Computed values

CaGaAlO4 (P21/m) (ion: Ca, by: vacancy, directions: 1) was studied in r2SCAN (on a learned potential's structures, which DFT didn't relax again where its forces were small, with any size correction from that potential's own relaxations), where its migration barrier for Ca by vacancies equals 0.38 eV.
Within r2SCAN+rVV10 (on a learned potential's structures, which DFT didn't relax again where its forces were small, with any size correction from that potential's own relaxations), CaPtF6 (R-3, rhombohedral) (ion: Ca, by: vacancy, directions: 1) is found to have a migration barrier for Ca by vacancies of 1.10 eV.
CaHgO2 (R-3m) (ion: Ca, by: vacancy, directions: 1) was studied in r2SCAN (on a learned potential's structures, which DFT didn't relax again where its forces were small, with any size correction from that potential's own relaxations), where its migration barrier for Ca by vacancies equals 1.48 eV.
CaSeO4 (Cmce, orthorhombic) was studied in r2SCAN (on a learned potential's structures, which DFT didn't relax again where its forces were small, with any size correction from that potential's own relaxations), where its migration barrier for Ca by vacancies equals 1.16 eV.